Computed values

r2SCAN meta-GGA predicts that a film, in (110) orientation, of Al3 Mn1 Ni2 (about 8 Å thick, with Zn for the outermost Al) has a net magnetic moment μ of 0.6 Bohr magnetons per atom.
GGA-PBEsol gives the (10-11) Co4 Cu1 surface (space group #166) (4.2 Å film) a net magnetic moment μ of 1.4 Bohr magnetons per atom.
r2SCAN meta-GGA gives a film, in (010) orientation, of manganese tetraboride (about 11 Å thick) (remark: doubtful) a net magnetic moment μ of 0.2 Bohr magnetons per atom.
r2SCAN meta-GGA gives Ag1 Al15 Co3 Ni2 (space group #8) a net magnetic moment μ of 0.1 Bohr magnetons per atom.
HSE06 hybrid DFT gives the (10-10) surface of TaCrAlC (space group P63mc) (5.1 Å film) a net magnetic moment μ of 0.6 Bohr magnetons per atom.
HSE06 hybrid DFT gives the (11-20) chromium gallium carbide surface (space group #166) (8.5 Å film) a net magnetic moment μ of 1.2 Bohr magnetons per atom.
GGA-PBEsol gives the (10-10) Mn3 Si1 Ti2 surface (space group #194) (4.1 Å film) a net magnetic moment μ of 0.6 Bohr magnetons per atom.
HSE06 hybrid DFT predicts that the (10-10) Co1 Ge1 Ni1 surface (space group #189) (17.1 Å film) has a net magnetic moment μ of 0.5 Bohr magnetons per atom.
GAM predicts that the (10-10) Ba1 Co1 O2 surface (space group #152) (6.6 Å film) has a net magnetic moment μ of 0.8 Bohr magnetons per atom.
HSE06 hybrid DFT gives the (110) Ni4 Rh1 surface (space group #87) (7.9 Å film) (remark: doubtful: the cells may be in different spin or electronic states, so their differences needn't come from the stated change) a net magnetic moment μ of 0.9 Bohr magnetons per atom.
HSE06 hybrid DFT gives Co1 Mg4 (space group #15) a net magnetic moment μ of 0.3 Bohr magnetons per atom.
r2SCAN meta-GGA predicts that the (11-20) Co2 Mo1 Rh1 surface (space group #156) (8.0 Å film) has a net magnetic moment μ of 1.0 Bohr magnetons per atom.
GGA-PBEsol gives the (110) surface of MoFe2Al (space group Fm-3m) (4.1 Å film) (remark: not the ground state) a net magnetic moment μ of 0.0 Bohr magnetons per atom.
WC predicts that MnNi4Si4Ge2 (space group C2) has a net magnetic moment μ of 0.4 Bohr magnetons per atom.
r2SCAN meta-GGA predicts that the (110) surface of Zr5FeZn4 (space group P4/mmm) (9.2 Å film) has a net magnetic moment μ of 0.3 Bohr magnetons per atom.
HSEsol predicts that Ag3Rh3Co6Al4 (space group Cm) has a net magnetic moment μ of 0.7 Bohr magnetons per atom.
GGA-PBEsol predicts that the (110) surface of FePt4Zn (space group P4/mmm) (7.7 Å film) has a net magnetic moment μ of 0.6 Bohr magnetons per atom.
DFT-LDA gives a film, in (110) orientation, of Al1 Gd1 (about 8 Å thick, with Mg for the outermost Al) a net magnetic moment μ of 3.7 Bohr magnetons per atom.
N12 predicts that Fe5 Mn1 Pt4 (space group #83) has a net magnetic moment μ of 1.8 Bohr magnetons per atom.
GGA-PBEsol predicts that the (100) Co2 P2 Th1 surface (space group #129) (4.0 Å film) has a net magnetic moment μ of 0.0 Bohr magnetons per atom.
GGA-PBEsol gives Co2 Mn1 Ni4 Pt1 (space group #42) a net magnetic moment μ of 1.2 Bohr magnetons per atom.
PBEsol+SOC gives AgMnO2 (space group C2/m) (remark: not the ground state) a net magnetic moment μ of 1.0 Bohr magnetons per atom.
GGA-PBEsol gives Fe1 Pt2 (space group #139) a net magnetic moment μ of 1.2 Bohr magnetons per atom.
GGA-PBEsol predicts that ScFeGe (space group I4/mmm) has a net magnetic moment μ of 0.1 Bohr magnetons per atom.